HSE gives Mg3ZnN2O (space group P4/mmm, #123) (remark: without LO-TO splitting) an ω_max(Γ) of 752 cm-1.